Calculated properties

Q: What does r²SCAN+rVV10 give for the P21/c monoclinic phase of Hf0.5Zr0.5O2 with Y dopants at 6.25% of cation sites and charge-neutralizing O vacancies at 1.56% of sites (+1% biaxial strain relative to the polar phase's (001) plane, lowest-energy orientation for this phase, one Hf15Zr15Y2O63 SQS cell)?
A: The theoretical density is 7.706 g/cm3 and the effective frequency of the polar phonons is 337 cm^-1.

Task: estimate the r²SCAN+rVV10 result for titanium-doped tetragonal-phase HfO2 (P42/nmc), doping level 6.25% of cation sites (+1% biaxial strain relative to the polar phase's (111) plane, lowest-energy orientation for this phase, one Hf30Ti2O64 SQS cell) (remark: the tetragonal cell is distorted, and is tetragonal only on average).
Answer: theoretical density 10.184 g/cm3 and effective frequency of the polar phonons 179 cm^-1

Task: estimate the r²SCAN+rVV10 result for tetragonal (P42/nmc) Hf0.5Zr0.5O2 with La on 6.25% of the cation sites, Ga on 6.25% of the cation sites and compensating vacancies on 3.12% of the O sites (stress-free, one quasi-random Hf14Zr14La2Ga2O62 cell) (remark: the tetragonal cell is distorted, and is tetragonal only on average).
Answer: theoretical density 7.976 g/cm3

Task: estimate the r²SCAN+rVV10 result for m-phase HfO2 (P21/c) with a carbon content of 6.25% of all cations (fully relaxed Hf30C2O64 supercell, one special quasi-random structure).
Answer: theoretical density 9.669 g/cm3 and effective frequency of the polar phonons 358 cm^-1

Q: What does GGA-PBEsol give for random substitution of nickel by silicon in Ni3Si (space group Pm-3m) (defect-to-lattice-site ratio 5.8:100, corresponding to 8% of the nickel positions)?
A: The calculated density is 7.79 g/cm3 and the (V − V_perfect)/V_perfect at equal number of lattice sites (uncertainty ≥ 0.5 pp) is 1.5 %.

Task: estimate the r²SCAN+rVV10 result for Pca2₁ Hf0.5Zr0.5O2 with 12.5% Sc on cation sites, compensated by vacancies on 3.12% of O sites ((001) film, -2% biaxial strain, one Hf14Zr14Sc4O62 SQS) (remark: the polar phase is strongly distorted).
Answer: theoretical density 7.903 g/cm3 and effective frequency of the polar phonons 277 cm^-1

Q: What does GGA-PBEsol give for random substitution of copper by aluminum in Cu3Al (space group Pmmn) (defect-to-lattice-site ratio 6.2:100, corresponding to 8% of the copper positions)?
A: The calculated density is 7.08 g/cm3 and the (V − V_perfect)/V_perfect at equal number of lattice sites (uncertainty ≥ 0.5 pp) is 2.6 %.

Task: estimate the rev-vdW-DF2 result for solid Al2(OtBu)2(Me)2Cl2 (molecular solid, P21/c, 2 f.u. per primitive cell, assumed isostructural with the gallium analogue).
Answer: crystal density 1.199 g/cm3 and unique-axis length 15.034 angstrom

Task: estimate the r²SCAN+rVV10 result for wurtzite ZnO with Mg on 75% of the cation sites (stress-free, one quasi-random Mg36Zn12O48 cell).
Answer: theoretical density 3.584 g/cm3, effective polar phonon frequency normal to the c axis 498 cm^-1 and effective frequency of polar phonons polarised along c 435 cm^-1

Task: estimate the rev-vdW-DF2 result for solid Gd(iPr-guan)3 (molecular crystal, space group P-1, Z = 2 in the primitive cell).
Answer: crystal density 1.310 g/cm3 and lowest optical phonon frequency at q = 0 24 cm^-1

Task: estimate the r²SCAN+rVV10 result for m-HfO2 (P21/c) (epitaxially strained to the (001) plane of the polar phase at -1% biaxial strain, in its own lowest-energy orientation).
Answer: theoretical density 10.393 g/cm3 and effective frequency of the polar phonons 357 cm^-1

Q: What does r²SCAN+rVV10 give for wurtzite AlN co-doped with B (16.7% of cation sites) and Lu (16.7% of cation sites) (fully relaxed Al32B8Lu8N48 supercell, one special quasi-random structure)?
A: The theoretical density is 4.925 g/cm3, the effective polar phonon frequency normal to the c axis is 587 cm^-1 and the effective frequency of polar phonons polarised along c is 492 cm^-1.

Task: estimate the GGA-PBEsol result for vacancies created by randomly removing Ti atoms in TiSi2 (space group Cmcm) (defect-to-lattice-site ratio 12.1:100, corresponding to 36% of the titanium positions) (remark: a cell changed shape, which a film might not allow).
Answer: calculated density 3.65 g/cm3 and (V − V_perfect)/V_perfect at equal number of lattice sites (uncertainty ≥ 0.5 pp) -5.8 %

Task: estimate the r²SCAN result for amorphous Ru37Ta37N26 (remark: not checked against measurements; a learned potential made the glass).
Answer: density 13.24 g/cm³ and rough bulk modulus 230 GPa

Task: estimate the r²SCAN+rVV10 result for the P21/c monoclinic phase of Hf0.5Zr0.5O2 with Ga dopants at 12.5% of cation sites and charge-neutralizing O vacancies at 3.12% of sites (+2% biaxial strain relative to the polar phase's (111) plane, lowest-energy orientation for this phase, one Hf14Zr14Ga4O62 SQS cell).
Answer: theoretical density 7.859 g/cm3 and effective frequency of the polar phonons 331 cm^-1

Q: What does r²SCAN+rVV10 give for the P21/c monoclinic phase of HfO2 with Al dopants at 12.5% of cation sites and charge-neutralizing O vacancies at 3.12% of sites (0% biaxial strain relative to the polar phase's (111) plane, lowest-energy orientation for this phase, one Hf28Al4O62 SQS cell)?
A: The theoretical density is 9.217 g/cm3 and the effective frequency of the polar phonons is 298 cm^-1.